Simulation summary

compound, symmetry, theory, result
BiGaAlSe₄, P4/nnc, r²SCAN shifted to the HSE06 gap + SOC, n∞ 2.84; optical dielectric constant 8.07; RI at 589 nm 3.41; static electronic birefringence 0.150; 589 nm birefringence 0.261; direct optical absorption onset E_onset at 1 μm⁻¹ 2.29 eV
NaLiBaGeS₄, I4̄, r²SCAN shifted to the HSE06 gap, n∞ 2.10; optical dielectric constant 4.43; RI at 589 nm 2.18; static electronic birefringence 0.007; 589 nm birefringence 0.008; V-number 20
NaLiHg₂F₆, R3̄, r²SCAN shifted to the HSE06 gap, n∞ 1.65; optical dielectric constant 2.73; RI at 589 nm 1.68; static electronic birefringence 0.061; 589 nm birefringence 0.067; V-number 33
C₁₅H₁₆F₃NO₄, P1̄, r²SCAN+rVV10 shifted to the HSE06 gap, n∞ 1.71; optical dielectric constant 2.94; RI at 589 nm 1.78; static electronic birefringence 0.430; 589 nm birefringence 0.539; V-number 13
Bi₆MgO₈(SO₄)₂, C2, r²SCAN shifted to the HSE06 gap + SOC, n∞ 2.08; optical dielectric constant 4.31; RI at 589 nm 2.14; static electronic birefringence 0.133; 589 nm birefringence 0.153; V-number 23
LiCaMnF₆, C2/c, r²SCAN+U shifted to the HSE06 gap, n∞ 1.48; optical dielectric constant 2.19; RI at 589 nm 1.49; static electronic birefringence 0.055; 589 nm birefringence 0.058; V-number 56
ZnIn₂SnO₆, R3, r²SCAN shifted to the HSE06 gap, n∞ 1.99; optical dielectric constant 3.96; RI at 589 nm 2.04; static electronic birefringence 0.041; 589 nm birefringence 0.042; V-number 25
La₂Zr₂O₅S₂, I4/mmm, r²SCAN shifted to the HSE06 gap, n∞ 2.20; optical dielectric constant 4.83; RI at 589 nm 2.27; static electronic birefringence 0.009; 589 nm birefringence 0.015; V-number 23
AgCu₄F₇, Imm2, r²SCAN shifted to the HSE06 gap, n∞ 2.37; optical dielectric constant 5.62; RI at 589 nm 1.85; static electronic birefringence 0.798; 589 nm birefringence 0.891; direct optical absorption onset E_onset at 1 μm⁻¹ 1.59 eV
K₂Mg₂SbP, P4mm, r²SCAN+rVV10 shifted to the HSE06 gap, n∞ 2.57; optical dielectric constant 6.59; RI at 589 nm 2.92; static electronic birefringence 0.041; 589 nm birefringence 0.066; direct optical absorption onset E_onset at 1 μm⁻¹ 2.01 eV
C10H14Cl2CoN2O2, P-1, r²SCAN+rVV10 shifted to the HSE06 gap, n∞ 1.69; optical dielectric constant 2.86; RI at 589 nm 1.71; static electronic birefringence 0.198; 589 nm birefringence 0.210; V-number 46
CdPaF₆, Fm3̄m, r²SCAN shifted to the HSE06 gap, n∞ 1.42; optical dielectric constant 2.01; RI at 589 nm 1.43; V-number 62; direct optical absorption onset E_onset at 1 μm⁻¹ 5.37 eV; computed absorption onset energy minus bandgap 2.54 eV